DFT (r2SCAN) gives Zr substituting for Al at the (101)[010] symmetric tilt grain boundary in θ-CuAl2 (substituting for Al 1.4 Å from the boundary plane, one solute atom per 0.92 nm²) (remark: not checked against measurements; a lower structure of the clean boundary exists) a segregation energy E_seg (zero: solute substituting in bulk CuAl2, negative: bound) of -0.22 eV.